HSE06 + SOC gives electrons in Ta12WO33 (space group C2) a S at carrier concentration 1e+18 cm⁻³ and T = 300 K of -472 μV/K, a S at carrier concentration 1e+19 cm⁻³ and T = 300 K of -278 μV/K, a S at carrier concentration 1e+20 cm⁻³ and T = 300 K of -108 μV/K and a S at carrier concentration 1e+21 cm⁻³ and T = 300 K of -20 μV/K.

HSE06 + SOC gives mobile holes (h⁺) in Be2 Te3 Zn1 (space group Cc, monoclinic) a S at carrier concentration 1e+18 cm⁻³ and T = 300 K of 445 μV/K, a S at carrier concentration 1e+19 cm⁻³ and T = 300 K of 251 μV/K, a S at carrier concentration 1e+20 cm⁻³ and T = 300 K of 89 μV/K and a S at carrier concentration 1e+21 cm⁻³ and T = 300 K of 28 μV/K.